With optB88-vdW, we obtain for CdMg<sub>4</sub>SeTe<sub>4</sub> [R-3m, No. 166] a density of states N(E) averaged over approximately E<sub>F</sub> ± 0.4 eV of 0.176 states/eV per atom.

With PBEsol, we obtain for an In-for-Sn substitution (next to 1 Ge and 3 Sn) in Sn<sub>2</sub>Ge<sub>3</sub> [Cm, No. 8] (12.5% In doping) a density of states N(E) averaged over approximately E<sub>F</sub> ± 0.4 eV of 0.135 states/eV per atom.